{"compound": "titanium molybdenum aluminum carbide (Ti₆MoAlC₄)", "space_group": "P6̄m2", "method": "SOGGA", "formation energy from the elements [eV atom⁻¹]": -0.69}
{"compound": "lanthanum copper sulfide (LaCuS₂)", "space_group": "P3m1", "system": "+1.5% shear strain between [0001] and [1-100]", "method": "PBEsol", "remark": "without LO-TO splitting", "highest-frequency Γ mode without LO–TO splitting [cm-1]": 326}
{"compound": "1T-SnS₂", "method": "HSE06+D3", "frequency of the lowest Γ-point optical mode (negative values denote imaginary frequencies) [cm-1]": 205.9}
{"compound": "Ga1 N2 S1 Ti4", "space_group": "P6̄m2", "method": "MACE-MPA-0 (machine-learned potential)", "frequency of the lowest Γ-point optical mode (negative values denote imaginary frequencies) [cm-1]": 104.0}
{"compound": "MgSbAs", "space_group": "I212121", "method": "rMS-RPBEl", "formation energy from the elements [eV atom⁻¹]": -0.27}
{"compound": "As2 Ba3 Bi1", "space_group": "P6̄2m", "method": "B1WC", "calculated minimum direct band gap [eV]": 1.163}
{"compound": "Nb-Au-Ag compound NbAu₂Ag", "space_group": "P4/mmm", "method": "HSE06", "frequency of the lowest Γ-point optical mode (negative values denote imaginary frequencies) [cm-1]": 73.55}
{"compound": "SnHfTa2S8", "space_group": "P2/m", "method": "rVV10", "density [g cm⁻³]": 5.765, "average nearest-neighbor distance [angstrom]": 2.517, "lattice parameter along the a axis [angstrom]": 6.366, "lattice parameter b [angstrom]": 3.563, "cell length c [angstrom]": 11.63, "β angle of the conventional unit cell [°]": 90.64}
{"compound": "Fe-Pt-Pd compound Fe₂PtPd", "space_group": "P4/mmm", "system": "+2.4% biaxial strain in the (001) plane", "method": "PBEsol+DMFT", "largest long-lived d-shell local moment in the paramagnetic state [μB]": 2.806, "maximum equal-time d-shell moment [μB]": 2.954}
{"compound": "vanadium titanium silicide (VTiSi)", "space_group": "P4/nmm", "system": "on the lattice of ZrTiSi", "method": "PBEsol", "calculated band-gap energy [eV]": 0.00}
{"compound": "Cl1 F1 N2 Th2", "space_group": "R3m", "method": "r²SCAN", "remark": "doubtful: the cell and its end members may not have kept one structure", "alloy formation enthalpy from the R3̄m parent compounds ThNF and ThNCl [meV atom⁻¹]": 18.57}
{"compound": "Rb2H2S", "space_group": "C2/c", "method": "LDA", "average volume per atom [Å^3/atom]": 21.1}